Computed values

Formula  Case  Theory  Remark  Distance from the attacked C to the double bond's other C [Å]  Distance from the attacked C to the molecule's F [Å]  Distance from the molecule's F to the transferred H [Å]  Distance from the double bond's other C to the transferred H [Å]
amorphous hydrogenated carbon (a-C:H) containing 36 at.% hydrogen (C96H54 model)  reaction C=C + HF → C(F)-CH of one molecule with one C=C bond, at one 1.35 Å bond picked for a low transition state, with the attacked C bonded to 3 C, and the double bond's other C to 3 C at angles of 109° and 115° to the bond, in the product  r²SCAN+rVV10  the glass is a bond-switching model  1.54  1.50  2.09  1.10